Ag3BrI2 (Imm2), (0 1 0)-oriented surface, film thickness 13.5 Å
functional: r2SCAN meta-GGA
ionization potential (IP): 6.2 eV

CuNpCsS3 (Cmcm)
functional: r2SCAN meta-GGA
calculated band-gap energy: 0.8 eV

MgGaNO (Pca21), (100) surface, 11.2 Å film
functional: HSE06 hybrid DFT
electron affinity χ: 2.8 eV

Sn3NiPd2La3 (P-62m), (10-10)-oriented surface, film thickness 19.7 Å
functional: optPBE-vdW
vacuum work function: 3.0 eV

Ti5In (P-62m), (10-10) surface, 17.5 Å film
functional: HSE06 hybrid DFT
vacuum work function: 3.0 eV

TiNb4TaC3 (Cm), neutral tantalum vacancy, calculated in a cell of 36 atoms
functional: BEEF-vdW
DOS within ~0.4 eV of EF: 0.562 states/eV per atom

SrSiO3 (strontium metasilicate) (Pm-3m), tellurium substitutional on silicon, 1 of 8 replaced
functional: rVV10
calculated largest energy gap near the Fermi level: 4.052 eV
calculated E_gap (HOMO-LUMO): 4.052 eV

Cr2AlC (chromium aluminum carbide) (R3m)
functional: PBEsol+DMFT
max. long-lived d moment (PM state): 0.356 Bohr magnetons
largest instantaneous d-shell moment m_inst: 1.925 Bohr magnetons
QP mass enhancement: 1.336

SrCaAuAl (Amm2)
functional: DFT-LDA
DOS within ~0.2 eV of EF: 0.848 states/eV per atom
average Fermi velocity: 4.063 10⁵ m/s

Nb4SrLi3O12 (Im-3)
functional: AM05
DOS within ~0.4 eV of EF: 0.146 states/eV per atom

Mn3Sb, (111)-oriented slab, about 9 Å thick, with rhodium in place of the outermost manganese
functional: HSE06 hybrid DFT
DOS within ~0.2 eV of EF: 0.303 states/eV per atom
spin polarization near the Fermi level: -4.77 %
max. atomic spin moment ms: 3.748 Bohr magnetons

Ca2LaYGa4Ge4 (C2/m)
functional: HISS
calculated band-gap energy: 0.0 eV

L12 Rh3Ti, rhenium substitutional on titanium, 1 of 8 replaced
functional: r2SCAN meta-GGA
substitutional energy: 1.7 eV

Cs4HF3 (Pm-3m), neutral H vacancy, 32-atom cell, from the pure elements
functional: DFT (PBEsol)
ΔEf: 1.0 eV

NiCo4Fe (P3m1)
functional: HSE06 hybrid DFT
remark: doubtful: the run may have ended in a false, metastable or unconverged electronic or spin state
DOS within ~0.2 eV of EF: 0.412 states/eV per atom
spin polarization near the Fermi level: -51.43 %
max. atomic spin moment ms: 3.030 Bohr magnetons

ZrTiPt2Si2 (R3m), neutral Si vacancy (10-fold site), 24-atom cell, from the pure elements
functional: MACE-MPA-0 (machine-learned potential)
ΔEf: 3.1 eV

Al5Co2Hf (I4/mmm), (1 0 0)-oriented surface, film thickness 5.9 Å
functional: PET-OMat-S (machine-learned potential)
surface energy: 1.9 J m⁻²

Zn3Mg2S4Se (I-4m2)
functional: r2SCAN meta-GGA
a: 3.916 angstrom
lattice constant c: 27.90 angstrom

SrKSb (P63/mmc), (10-10)-oriented surface, film thickness 15.0 Å
functional: SCAN+rVV10
remark: doubtful
vacuum work function: 3.6 eV

GaPt2CaSi (P4/nmm), (1 0 0)-oriented surface, film thickness 4.1 Å
functional: r2SCAN meta-GGA
avg. NN distance rNN: 2.486 angstrom
slab thickness d between the centres of the outermost atoms: 2.404 angstrom
min. internuclear distance: 2.333 angstrom

FePt3Ni2 (Cmmm), neutral Ni-on-Fe antisite, 36-atom cell, from the pure elements
functional: PET-OMat-S (machine-learned potential)
ΔEf: 0.3 eV

Pb2SeO4F2 (C2/c)
functional: r2SCAN meta-GGA
atomic volume: 15 Å³/atom

Ag2Cr2SbS6 (C2/m)
functional: HSE06 hybrid DFT
min. internuclear distance: 2.366 angstrom

Al3GaPt4Sr2 (C222), lanthanum substitutional on strontium, 1 of 6 replaced
functional: DFT (PBEsol)
a: 6.187 angstrom
lattice parameter b: 6.234 angstrom
lattice constant c: 10.04 angstrom
mean dopant–neighbour distance over the 18 closest atoms: 3.380 angstrom
relative variation of the volume per atom: -0.292 %

Ga2CdSiAs4 (I-42m)
functional: PET-OMat-S (machine-learned potential)
ΔEf: -0.2 eV per atom

Cu2GeO3 (Cc), (0 1 0)-oriented surface, film thickness 15.9 Å
functional: HISS
remark: doubtful: the cells may differ in a second way, such as a distortion that only some of them made, so their differences needn't come from the stated change
electron affinity χ: 4.7 eV

Hf2ZrN (Cmmm), (100) surface, 7.2 Å film
functional: r2SCAN meta-GGA
vacuum work function: 4.0 eV

Zn2CdMgO4 (I-4m2), (1 0 0)-oriented surface, film thickness 4.4 Å
functional: HSE06 hybrid DFT
electron affinity χ: 3.3 eV

PtCaSi (P213), (0 0 1)-oriented surface, film thickness 12.6 Å
functional: HSE06 hybrid DFT
vacuum work function: 3.8 eV

NbTa2VC4 (R3m), (11-20)-oriented surface, film thickness 7.7 Å
functional: HISS
DOS within ~0.2 eV of EF: 0.222 states/eV per atom

FeScGe (I4/mmm)
functional: HSE06 hybrid DFT
calculated band-gap energy: 0.0 eV

TiCu3 (P63/mmc), (0001) surface, 8.3 Å film
functional: DFT (PBEsol)
vacuum work function: 4.6 eV